When a Ga atom (bonded to 5 O; 3.18 Å from the defect) at an O vacancy (charge +2; the missing O was bonded to 2 Ga and 1 Zn; nearest metals Ga at 1.8 Å, Zn at 2.4 Å, Ga at 2.5 Å, Ga at 3.2 Å and Ga at 3.5 Å) in a-GaZnO (Ga:Zn = 5:1) is calculated with r²SCAN (remark: such values missed their lab check; a learned potential made the glass), the ⁷¹Ga NMR quadrupolar coupling parameter C_Q is 15.0 MHz and the η (EFG) is 0.54.

We ran HSE06 on r2SCAN geometries on a Ga atom (bonded to 5 O at 1.82 to 1.99 Å) in amorphous Ga2O3 (defect-free, quenched sample 5) (remark: such values missed their lab check; a learned potential made the glass) and found that its ⁷¹Ga NMR quadrupolar coupling parameter C_Q is 7.0 MHz.

When a Ga atom (bonded to 5 O; to 4 O without the defect; 3.55 Å from the defect) at an O vacancy holding two H (charge 0; as two H on metals; the missing O was bonded to 1 In and 2 Ga; nearest metals Ga at 2.0 Å, In at 2.0 Å, Ga at 2.4 Å, Ga at 3.0 Å and Ga at 3.2 Å) in a-InGaO (In:Ga = 1:5) is calculated with r²SCAN (remark: such values missed their lab check; a learned potential made the glass), the ⁷¹Ga NMR quadrupolar coupling parameter C_Q is 11.2 MHz and the η (EFG) is 0.48.

We ran HSE06 on r2SCAN geometries on a Ga atom (bonded to 4 O; 3.79 Å from the defect) at an O vacancy (charge 0; the missing O was bonded to 2 Ga and 1 Zn; nearest metals Ga at 1.6 Å, Zn at 1.7 Å, Ga at 2.8 Å, Zn at 3.0 Å and Ga at 3.2 Å) in a-GaZnO (Ga:Zn = 1:1) (remark: such values missed their lab check; a learned potential made the glass; the sign means little, as η is near 1) and found that its ⁷¹Ga NMR quadrupolar coupling parameter C_Q is 14.3 MHz.